Calculated properties

compound & symmetry & system & theory & remark & spin density integrated over the atom's Voronoi cell [electrons] \\
\hline
diamond cubic silicon & #227 & Si_i defect, charge +1, spin 1/2, about C3v symmetry, nucleus: Si with 4 Si at 2.35 to 2.37 Å, 4.49 Å from the atom with the most spin, mean of 3 alike & PBEsol on HSE06 geometries & this charge is never the stable one & 0.021 \\